DFT results

| crystal | symmetry | case | method | formation energy [eV per atom] | lab value |
|---|---|---|---|---|---|
| rhombohedral GaCo3Fe4 | No. 166 | - | DFT (r2SCAN) | -0.17 | - |
| rhombohedral calcium ferrate(IV) | No. 146 | - | r2SCAN+U | -2.13 | - |
| tetragonal FeCuLuBaO5 | No. 99 | - | r2SCAN+U | -2.46 | - |
| rhombohedral AcSI | No. 166 | - | DFT (r2SCAN) | -2.27 | - |
| tetragonal Cs4Br2ClF | No. 139 | - | r2SCAN+rVV10 | -2.27 | - |
| tetragonal Rh3Sm2Li11 | No. 123 | - | DFT (r2SCAN) | -0.20 | - |
| monoclinic VCdTlO4 | No. 8 | - | DFT (r2SCAN) | -1.86 | - |
| monoclinic Na2FeO6P | No. 11 | - | r2SCAN+U | -1.97 | - |
| trigonal Al2ZnPtNi2 | No. 164 | - | DFT (r2SCAN) | -0.65 | - |
| Na2Mo5O14 | Immm | no spin | DFT (r2SCAN) | -2.10 | - |
| rhombohedral NbOsRb2O6 | No. 166 | - | DFT (r2SCAN) | -2.02 | - |
| Y6CoTe2 | P-62m | - | DFT-PBE | -0.68 | - |
| orthorhombic PbSi2O5 | No. 31 | - | DFT-PBE | -2.34 | - |
| rhombohedral Ba5Fe11O23B | No. 146 | - | DFT (r2SCAN) | -2.17 | - |
| hexagonal Sn3La5 | No. 193 | - | DFT-PBE | -0.69 | - |
| cubic uranium dodecaboride | No. 225 | - | DFT-PBE | -0.27 | formation enthalpy -433.2 kJ/mol (298 K) |